Simulation summary

formula	symmetry	case	functional	remark	result
cubic Be4Se3O	P-43m	+1% axial strain in the [110] direction	DFT (r2SCAN)	-	static dielectric constant 10.1
rhombohedral beryllium cadmium zinc selenide (Be2CdZnSe4)	R3m	-	DFT (r2SCAN)	-	volume 21.3 Å³/atom
orthorhombic manganese osmium silicide (Mn2OsSi)	Pmmm	+1.2% equibiaxial strain in (100)	DFT (PBEsol)	doubtful	volume 12.1 Å³/atom
orthorhombic Ta-Nb-Mo compound TaNbMo6	Amm2	-	DFT (PBEsol)	-	wavenumber of the lowest-lying optical phonon at the Brillouin zone centre (negative if imaginary) 152.9 cm^-1; λ 0.268; 300 K electron mean free path 17.50 nm
trigonal HfSeTe	P3m1	-	r2SCAN+D3(BJ)	doubtful: the gap is so narrow that the bands may be crossed or inverted	computed E_gap 0.06 eV
CsLiZnSe2	I-4m2	-	DFT (r2SCAN)	-	volume 26.0 Å³/atom
rhombohedral La2TeS	R3m	at the lattice parameters of Y2TeS	DFT (PBEsol)	-	D(E) averaged from about 0.2 eV below to about 0.2 eV above E_F 0.205 states/eV per atom; ⟨v_F⟩ 3.734 10⁵ m/s; directionally averaged bare plasma frequency 1.991 eV; in-plane Drude plasma frequency 2.237 eV; bare c-axis plasma frequency ω_p,c 1.373 eV; ρ × λ (directional average) 55.53 10⁻¹⁶ Ω m²
LaAlB2O6	R-3	-	DFT (r2SCAN)	-	formation energy per atom -3.15 eV atom⁻¹
trigonal Ru-Cu-Ni compound RuCu3Ni2	P3m1	-	PET-OMat-S (machine-learned potential)	-	volume 12.0 Å³/atom
K2CdSnS4	I-4	at 1 GPa	DFT (r2SCAN)	-	static dielectric constant 10.6
MgScIrSn	F-43m	-	TASK	-	conduction-band effective mass 1.66 m_e
rhombohedral Cd2Zn3S2Te3	R3m	-	Stillinger-Weber (force field)	-	volume 26.7 Å³/atom